DFT results

crystal & space group & case & theory & result \\
\hline
Ag₂MgSiTe₄ & #121 & - & r2SCAN meta-GGA & enthalpy of formation -0.33 eV atom⁻¹ \\
Mg₃BN₃ & #123 & biaxially strained by -1% in the (001) plane & DFT-LDA & strain energy 2.367 meV per atom; avg. in-plane stress (+ = tension) -3.227 GPa \\